Li₂TiN₂ in P3̄m1, No. 164
functional: GW (G0W0@PBE)
calculated smallest direct gap: 2.451 eV

In₅NP₃As in Imm2, No. 44
functional: r²SCAN-L
remark: doubtful: the gap is so narrow that the bands may be crossed or inverted
calculated smallest direct gap: 0.083 eV

wurtzite BeSe in P6₃mc, No. 186, shear strain of +3% between the [11̄00] and [112̄0] directions
functional: DFT-HSE06
calculated smallest direct gap: 4.840 eV
experiment: unstrained BeSe (zincblende, F-43m): smallest direct gap = 5.5 eV (direct gap at zone centre)

Cd2Hg2ZnSe5 in R3m
functional: Hartree-Fock
calculated smallest direct gap: 6.325 eV

CaAl₂P₂ in R3̄m, No. 166
functional: DFT-r2SCAN
calculated smallest direct gap: 1.975 eV

SnZrSiGeO₇ in P1, No. 1
functional: optB88-vdW
calculated smallest direct gap: 3.170 eV

KNaCd₂Bi₂ in P4mm, No. 99
functional: B3LYP
calculated smallest direct gap: 0.292 eV

Th2NAsO in P3m1, +1% biaxial strain in the (0001) plane
functional: DFT-r2SCAN
calculated smallest direct gap: 1.457 eV